First-principles data

bare Ru(0001) against SiOCH (modelled by methylated amorphous SiO<sub>2</sub> with 2.8 Si-CH<sub>3</sub> and 1.4 OH per nm²), initial uptake of bis(acetylacetonato)dicarbonylruthenium after the inhibitor aniline (100 Pa; a full layer wherever it stays), precursor gas at 10 Pa; transition-state theory on rev-vdW-DF2//r2SCAN+rVV10 (no better than guessing on published processes) (remark: this method missed its lab check on sticking probabilities; first steps on ideal surfaces, not a film's selectivity; one patch of a glass that a learned potential made; the slab may have a lower form; this approach missed its lab check on selectivity; uptake on Ru(0001) may be too high; uptake on SiOCH is rough); log10 of the uptake rate on Ru(0001) over that on SiOCH (150 °C) 12.4; log10 of the uptake rate on Ru(0001) over that on SiOCH (250 °C) 11.2